Calculated properties

Task: estimate the r2SCAN result for SrPd9Al2 intermetallic [I4_1/amd].
Answer: small-sphere absorption in water over the 400–700 nm range 17 μm²/μm³ and small-sphere absorption in water over the 700–1350 nm range 6.8 μm²/μm³

Q: What does r2SCAN give for NbWMo4 intermetallic [Cmmm]?
A: The small-sphere absorption in water over the 400–700 nm range is 9.6 μm²/μm³ and the small-sphere absorption in water over the 700–1350 nm range is 4.1 μm²/μm³.

Q: What does r2SCAN give for PrAuPb intermetallic [P6_3/mmc]?
A: The small-sphere absorption in water over the 400–700 nm range is 16 μm²/μm³ and the small-sphere absorption in water over the 700–1350 nm range is 5.0 μm²/μm³.

Task: estimate the r2SCAN result for Ir5Zn2SiB2 [P4/mbm].
Answer: small-sphere absorption in water over the 400–700 nm range 12 μm²/μm³ and small-sphere absorption in water over the 700–1350 nm range 6.7 μm²/μm³

Task: estimate the r2SCAN result for ScMg2Rh intermetallic [P4mm].
Answer: small-sphere absorption in water over the 400–700 nm range 19 μm²/μm³ and small-sphere absorption in water over the 700–1350 nm range 6.4 μm²/μm³

Task: estimate the r2SCAN result for Nb10Ge6C [P-31m].
Answer: small-sphere absorption in water over the 400–700 nm range 14 μm²/μm³ and small-sphere absorption in water over the 700–1350 nm range 4.5 μm²/μm³

Q: What does r2SCAN give for FeCoB2 [Pmn21]?
A: The small-sphere absorption in water over the 400–700 nm range is 16 μm²/μm³ and the small-sphere absorption in water over the 700–1350 nm range is 3.9 μm²/μm³.

Task: estimate the r2SCAN result for Sc4Ag3In2 intermetallic [C2/m].
Answer: small-sphere absorption in water over the 400–700 nm range 20 μm²/μm³ and small-sphere absorption in water over the 700–1350 nm range 6.4 μm²/μm³

Q: What does r2SCAN give for Mg2HfZr2 [I4/mmm]?
A: The small-sphere absorption in water over the 400–700 nm range is 14 μm²/μm³ and the small-sphere absorption in water over the 700–1350 nm range is 3.9 μm²/μm³.

Task: estimate the r2SCAN result for Y3Ni2Ru intermetallic [P4/mmm].
Answer: small-sphere absorption in water over the 400–700 nm range 21 μm²/μm³ and small-sphere absorption in water over the 700–1350 nm range 6.2 μm²/μm³

Q: What does r2SCAN give for Sr2PtGa4Ge3 [P-4m2]?
A: The small-sphere absorption in water over the 400–700 nm range is 14 μm²/μm³ and the small-sphere absorption in water over the 700–1350 nm range is 4.5 μm²/μm³.

Q: What does r2SCAN give for lanthanum silver aluminum silicide (LaAg2Al4Si) [P4/nmm]?
A: The small-sphere absorption in water over the 400–700 nm range is 12 μm²/μm³ and the small-sphere absorption in water over the 700–1350 nm range is 5.3 μm²/μm³.

Task: estimate the r2SCAN+rVV10 result for Sr2PdBr [P21/m].
Answer: small-sphere absorption in water over the 400–700 nm range 27 μm²/μm³ and small-sphere absorption in water over the 700–1350 nm range 13 μm²/μm³

Task: estimate the r2SCAN result for Ag5As [Cmmm].
Answer: small-sphere absorption in water over the 400–700 nm range 24 μm²/μm³ and small-sphere absorption in water over the 700–1350 nm range 4.5 μm²/μm³

Task: estimate the r2SCAN result for LaIrSi3 [I4mm].
Answer: small-sphere absorption in water over the 400–700 nm range 13 μm²/μm³ and small-sphere absorption in water over the 700–1350 nm range 4.7 μm²/μm³

Q: What does r2SCAN give for ZrSn2 [P6222]?
A: The small-sphere absorption in water over the 400–700 nm range is 12 μm²/μm³ and the small-sphere absorption in water over the 700–1350 nm range is 4.5 μm²/μm³.